{"formula": "amorphous InGaZnO4 quenched at 270 K/ps", "case": "interstitial H (charge 0; as H on metal; nearest metals Zn at 1.8 Å, Ga at 2.3 Å, Zn at 2.4 Å, Ga at 2.5 Å and Ga at 3.3 Å)", "xc": "HSE06 on r2SCAN geometries", "remark": "not checked against measurements; a learned potential made the glass; the structure isn't a minimum in HSE06; this form is never the stable one in HSE06", "RMS field spread σ_B of the whole In, Ga and H EPR hyperfine pattern about its center of gravity [mT]": 19.2, "rms EPR linewidth ΔB_rms (whole pattern, In, Ga and H hyperfine structure, top-contributing nucleus left out) [mT]": 3.8, "spin participation ratio (as a fraction of a cell of about 170 atoms)": 0.029}